Simulation summary

[GW (G0W0 from LDA)] NaLiS (space group P4/nmm, tetragonal): computed minimum direct energy gap = 4.868 eV
[r2SCAN meta-GGA] RbAuS₂ (space group P4/mbm, tetragonal): atomic volume = 26.8 Å³ per atom
[RPA@r²SCAN] HfTaNbIr (space group F4̄3m, cubic): E_f = -0.46 eV atom⁻¹
[r2SCAN meta-GGA] ordered In₀.₅GaAl₀.₅O₃ (space group R3̄, rhombohedral), +1.5% (0001) biaxial strain: computed minimum direct energy gap = 3.180 eV